Calculated properties

Task: estimate the r2SCAN+U result for CaNiScO4 (space group P21/c) (remark: the magnetic order is undecided).
Answer: highest magnetic moment on any atom 1.03 μ_B, magnetic polarization J 0.15 T and ferromagnetic stabilization energy relative to the lowest competing magnetic order 0.0 meV per magnetic atom

Q: What does r²SCAN give for Sr2CuNiCoFeN4 (space group P4mm) (remark: the magnetic order is undecided)?
A: The highest magnetic moment on any atom is 3.01 μ_B, the magnetic polarization J is 0.45 T, the magnitude of the spin polarization at the Fermi level is 36 % and the ferromagnetic stabilization energy relative to the lowest competing magnetic order is 0.0 meV per magnetic atom.